Simulation summary

transition-state theory on ωB97M-V//r2SCAN+rVV10 run on amorphous Si3N4 with 4.3×10¹⁴ cm⁻² NH2 and 4.3×10¹⁴ cm⁻² NH, reaction N-[C2H6ClSi]* + HfCl4 → N-HfCl3* + [C2H6ClSi]Cl at a full inhibitor layer of dichlorodimethylsilane (bound by SiMe2Cl2 + H* → SiC2H6Cl* + HCl; 2.6 per nm²), supercell area 1.16 nm², p_gas = 10 Pa (remark: not checked against measurements; a higher saddle may lie on the way; its edge-sharing tetrahedra may be unusually reactive; one patch of a glass that a learned potential made; the slab has a lower form; with estimated vibrations) finished: log10 of the rate constant from the adsorbed state in s⁻¹ at 250 °C = -15.7
transition-state theory on HSE06-D3(BJ)//r2SCAN+rVV10 run on amorphous SiO2 with 4.1 OH per nm², reaction O-[C3H9Si]* + Ru(dmpd)2 → O-Ru(dmpd)* + [C3H9Si]dmpd (Ru(dmpd)2 = bis(2,4-dimethylpentadienyl)ruthenium) at a full inhibitor layer of (dimethylamino)trimethylsilane (bound by SiMe3(NMe2) + H* → SiC3H9* + C2H7N; 2.8 per nm²), less one molecule per cell,, 1.45 nm² cell, gas at 10 Pa (remark: not checked against measurements; from a constrained structure, not a true saddle; one patch of a glass that a learned potential made; the slab has a lower form; with estimated vibrations) finished: log10 of the rate constant from the adsorbed state in s⁻¹ at 250 °C = -14.8
transition-state theory on HSE06-D3(BJ)//r2SCAN+rVV10 run on a-Al2O3 with a surface OH coverage of 7.2 per nm², reaction [CHO2]* + MoO2Cl2 → Cl* + [CHO2]MoO2Cl* at a full inhibitor layer of HCOOH (bound by HCOOH + OH* → CHO2* + H2O; 4.5 per nm²), less one molecule per cell,, supercell area 1.11 nm², p_gas = 10 Pa (remark: not checked against measurements; one patch of a glass that a learned potential made; other bonds change too; the slab has a lower form; with estimated vibrations) finished: log10 of the rate constant from the adsorbed state in s⁻¹ at 400 °C = 5.9
transition-state theory on HSE06-D3(BJ)//r2SCAN+rVV10 run on a-HfO2 with a surface OH coverage of 6.7 per nm², reaction O-H* + HfCp(NMe2)3 → O-Hf(C5H5)(NMe2)2* + HNMe2 (HfCp(NMe2)3 = (cyclopentadienyl)tris(dimethylamido)hafnium) at a full inhibitor layer of butyl(dimethylamino)dimethylsilane (bound by SiMe2(nBu)(NMe2) + H* → SiC6H15* + C2H7N; 2.5 per nm²), supercell area 1.19 nm², p_gas = 10 Pa (remark: not checked against measurements; from a constrained structure, not a true saddle; one patch of a glass that a learned potential made; with estimated vibrations) finished: log10 of the rate constant from the adsorbed state in s⁻¹ at 250 °C = -54.7